{"compound": "Sc₅Bi₂As", "space_group": "Pnma, orthorhombic", "method": "r2SCAN", "J_s [T]": 0.054, "DOS spin polarization at E_F [%]": -7}
{"compound": "C₁₄H₁₈CuMo₄N₁₀O₁₃", "space_group": "P1̄, triclinic", "method": "r2SCAN+rVV10", "J_s [T]": 0.019}
{"compound": "CaCuMg6O8", "space_group": "P4/mmm", "method": "r2SCAN+U", "J_s [T]": 0.073, "DOS spin polarization at E_F [%]": -100}
{"compound": "KBeMnTe₃", "space_group": "Cmcm, orthorhombic", "method": "r2SCAN+rVV10", "J_s [T]": 0.28, "DOS spin polarization at E_F [%]": 94}
{"compound": "FeNi₃", "space_group": "C2/m, monoclinic", "method": "r2SCAN", "J_s [T]": 1.36, "DOS spin polarization at E_F [%]": -70, "experiment": "FeNi3 (phase not stated): saturation magnetisation 1.22 T"}
{"compound": "V3O3(PO4)", "space_group": "R3m", "method": "r2SCAN+U", "J_s [T]": 0.54}
{"compound": "Li₂Pb₂NpO₆", "space_group": "P3̄, trigonal", "method": "r2SCAN+rVV10", "J_s [T]": 0.067}
{"compound": "elpasolite Cs₂NaPuCl₆", "method": "r2SCAN+U", "J_s [T]": 0.18}
{"compound": "VNi5Rh6", "space_group": "Immm", "method": "r2SCAN", "J_s [T]": 0.55, "DOS spin polarization at E_F [%]": -44}
{"compound": "MnPd₂As", "space_group": "Fm3̄m, cubic", "method": "r2SCAN", "J_s [T]": 0.84, "DOS spin polarization at E_F [%]": -5}
{"compound": "WMnPd₁₄", "space_group": "P4/mmm, tetragonal", "method": "r2SCAN", "J_s [T]": 0.23, "DOS spin polarization at E_F [%]": -16}
{"compound": "Zr2Fe2Co15", "space_group": "R-3m", "method": "r2SCAN", "J_s [T]": 1.47, "DOS spin polarization at E_F [%]": -51}
{"compound": "LaNbNi10", "space_group": "Pmmm", "method": "r2SCAN", "J_s [T]": 0.22, "DOS spin polarization at E_F [%]": -46}
{"compound": "AgCu₂F₈", "space_group": "I222, orthorhombic", "method": "r2SCAN", "J_s [T]": 0.082}
{"compound": "V₄FeGe₃", "space_group": "I4/mcm, tetragonal", "method": "r2SCAN", "J_s [T]": 0.30, "DOS spin polarization at E_F [%]": -25}
{"compound": "Na₂ReF₆", "space_group": "P4₂/mnm, tetragonal", "method": "r2SCAN", "J_s [T]": 0.28}
{"compound": "GdPuMn₂As₂O₂", "space_group": "P4mm, tetragonal", "method": "r2SCAN", "J_s [T]": 0.16, "DOS spin polarization at E_F [%]": -100}
{"compound": "Sc₅Co₄Ni", "space_group": "P4/mmm, tetragonal", "method": "r2SCAN", "J_s [T]": 0.093, "DOS spin polarization at E_F [%]": 26}
{"compound": "C₆H₁₂CuN₄OS₂", "space_group": "Cc, monoclinic", "method": "r2SCAN+rVV10", "J_s [T]": 0.042}
{"compound": "Cr₄OF₁₁", "space_group": "C2, monoclinic", "method": "r2SCAN+U", "J_s [T]": 0.70}
{"compound": "MgNiMnF₆", "space_group": "P3̄1c, trigonal", "method": "r2SCAN+U", "J_s [T]": 0.33}
{"compound": "K₄Ce₃InS₈", "space_group": "R3̄m, rhombohedral", "method": "r2SCAN+rVV10", "J_s [T]": 0.078, "DOS spin polarization at E_F [%]": 85}
{"compound": "CoO₂ (cobalt dioxide)", "space_group": "Pnnm, orthorhombic", "method": "r2SCAN+U", "J_s [T]": 0.47, "DOS spin polarization at E_F [%]": -100}
{"compound": "CsLiIrF₆", "space_group": "P312, trigonal", "method": "r2SCAN", "J_s [T]": 0.073}
{"compound": "KBaMnO₄", "space_group": "Pnma, orthorhombic", "method": "r2SCAN+U", "J_s [T]": 0.20}
{"compound": "NiSO₃·6H₂O", "space_group": "R3, rhombohedral", "method": "r2SCAN+U+rVV10", "J_s [T]": 0.12}
{"compound": "Sc5CoIn4", "space_group": "P4/mmm", "method": "r2SCAN", "J_s [T]": 0.009, "DOS spin polarization at E_F [%]": 28}
{"compound": "La₃Co₂Ge₂", "space_group": "Immm, orthorhombic", "method": "r2SCAN", "J_s [T]": 0.15, "DOS spin polarization at E_F [%]": -10}
{"compound": "K₂PaU₂Se₆", "space_group": "C2/m, monoclinic", "method": "r2SCAN+rVV10", "J_s [T]": 0.23}
{"compound": "Sr₂Ni₈P", "space_group": "Amm2, orthorhombic", "method": "r2SCAN", "J_s [T]": 0.17, "DOS spin polarization at E_F [%]": -37}
{"compound": "Ni₂Zn", "space_group": "C2/m, monoclinic", "method": "r2SCAN", "J_s [T]": 0.19, "DOS spin polarization at E_F [%]": -38}
{"compound": "KPu2Br6", "space_group": "P-31m", "method": "r2SCAN+U", "J_s [T]": 0.36}